compound, symmetry, method, remark, result
C14H16N2S, No. 2, r2SCAN+rVV10, -, 2p orbital population per C atom (occupied states) 2.8; occupied C 2p band centre relative to the VBM -5.26 eV; 1s orbital population per H atom (occupied states) 0.7; occupied H 1s band centre relative to the VBM -6.26 eV; 2p orbital population per N atom (occupied states) 3.9; occupied N 2p band centre relative to the VBM -5.25 eV
CaCo6Sb4, No. 187, DFT (r2SCAN), -, ρλ figure of merit along the worst transport axis 33.6 ×10⁻¹⁶ Ω m²; current spin polarization 73 %
NaUI4Cl2, No. 5, r2SCAN+U, -, electron effective mass m* 17.00 m_e
HfFeBC, P4/nmm, DFT (r2SCAN), -, minimum B–C interatomic distance 1.53 Å; minimum Fe–B interatomic distance 2.11 Å; minimum Hf–C interatomic distance 2.19 Å
Ca4PdPt, No. 15, DFT (r2SCAN), -, EFG Vzz (Pd) -8.40 ×10²¹ V/m²; Pd quadrupolar asymmetry parameter ηQ 0.54; absolute value of the nuclear quadrupole coupling constant of palladium 134 MHz; Pd NQR frequency ν_NQR (highest line) 38.2 MHz
Sr2RuO5, No. 62, DFT (r2SCAN), -, mh* along a 4.8 m_e; hole effective mass along the c axis 7.4 m_e; mh* (∥ b) 37 m_e
Ge3Se2S, C2/m, hybrid DFT (HSE06), -, calculated E_gap 0.16 eV
Rb3In3RuO8, No. 166, DFT (r2SCAN), -, VB1–VB2 splitting in the spin channel of the VBM 0.57 eV
Ni5GeSe2, No. 139, r2SCAN+rVV10, "metallic, and in good metals electrons carry most of the heat", K/G 1.40; compressional wave velocity 4.00 km/s; shear sound velocity 2.42 km/s; average speed of sound 2.67 km/s; ΘD 328 K; minimum phonon thermal conductivity 0.83 W m-1 K-1
Ba6Nb2O11, No. 1, r2SCAN shifted to the HSE06 gap, -, direct-transition absorption onset at α = 1 × 10⁴ cm⁻¹ 5.09 eV; calculated energy difference ΔE (absorption onset minus band gap) 0.19 eV; direct-transition absorption onset at α = 10 × 10⁴ cm⁻¹ 5.33 eV; α_direct at λ = 589 nm 0.00 per μm; theoretical maximum power conversion efficiency of a 0.5 μm thick solar cell from direct absorption 0.0 %
Ac2MgVO6, No. 148, hybrid DFT (HSE06), -, calculated minimum direct band gap 2.85 eV; calculated band gap including spin-orbit coupling 2.77 eV
HfZr5P6, No. 12, DFT (r2SCAN), -, "abs. cross section per particle volume (small sphere in water, 400–700 nm) 21 μm²/μm³; abs. cross section per particle volume (small sphere in water, 700–1350 nm) 8.1 μm²/μm³"